Formula & System & Method & Remark & Relaxation energy in charge state +3, from the equilibrium geometry of charge state +2 [eV] & Huang–Rhys factor on the q = +3 potential energy surface, starting from the q = +2 structure & Effective vibrational quantum ħΩ at charge +3 along the generalized coordinate Q between charge states +3 and +2 [meV] & Relaxation energy in charge state +2, from the equilibrium geometry of charge state +3 [eV] & Huang–Rhys factor on the q = +2 potential energy surface, starting from the q = +3 structure & Effective vibrational quantum ħΩ at charge +2 along the generalized coordinate Q between charge states +3 and +2 [meV] \\
\hline
monoclinic HfO2 & substitutional Os impurity at the Hf site (OsHf), total magnetic moment 1 μB for q = +3 and 2 μB for q = +2 & DFT-HSE06 & such values missed their lab check & 0.81 & 20 & 32 & 0.89 & 22 & 33 \\